Computed values

GGA-PBE gives neutral antisite Ga on the P sublattice in Ga2PAs (P3m1) (vs. pure elements, 36 atoms/cell) (remark: doubtful: it includes the strain energy of another functional's geometry) a ΔEf of 2.37 eV.